At the r2SCAN on HSE06 geometries level, a vacancy of Si next to interstitial H in 4H-SiC (P63mc) (4H polytype, charge -1, spin 1, on the hexagonal site of Si, about C3v symmetry) (remark: such values missed their lab check; not corrected for spin contamination) shows an electron spin dipole-dipole part of the fine-structure parameter D of 2055 MHz and an unsigned ZFS E value (electron spin dipolar term only) of 0.00 MHz.